According to r²SCAN+U, Ni4O(PO4)2 [P-1] has an average atomic basin volume of nickel from Bader analysis of 9.9 Å³, an average atomic basin volume of phosphorus from Bader analysis of 2.8 Å³ and an average atomic basin volume of oxygen from Bader analysis of 13.2 Å³.

At the DFT (r2SCAN) level, orthorhombic SrAg₂Zn₁₀ [Fmmm] shows an average atomic basin volume of strontium from Bader analysis of 18.4 Å³, an average atomic basin volume of silver from Bader analysis of 18.8 Å³ and an average atomic basin volume of zinc from Bader analysis of 16.2 Å³.